DFT results

Mo-Cu-Al compound Mo4CuAl3 (P3m1, #156)
functional: EAM (force field)
bulk elastic modulus: 94 GPa

FLaTe (R-3m, #166)
functional: DFT (PBEsol)
atomic volume: 27.7 Å³ per atom